First-principles data

Within HSE06 on r2SCAN geometries, a Zn atom (bonded to 3 O; to 4 O without the defect; 1.83 Å from the defect) at an O vacancy (charge 0; the missing O was bonded to 1 In, 1 Ga and 2 Zn; nearest metals Zn at 1.8 Å, Ga at 1.9 Å, In at 2.0 Å, Zn at 2.5 Å and Zn at 3.7 Å) in amorphous phase of InGaZnO4 (270 K/ps quench) (remark: such values missed their lab check; a learned potential made the glass) is found to have a quadrupole coupling C_Q of ⁶⁷Zn of -19.9 MHz.